Compound & System & Functional & Remark & Shortest O–Mo bond length to the surface [Å] & d_max(O–Mo_surf) [Å] & Height above the topmost non-hydrogen atom of the adsorbate-free surface [Å] \\
\hline
bare Mo(110) & O atom (bonded to 3 Mo of the surface; one of 2 alike) of reacted RuO4 (split into ORu (on Mo) and 3 × O (on Mo)), coverage 0.89 per nm² & r2SCAN+rVV10 & other products may be lower & 2.00 & 2.08 & 1.3 \\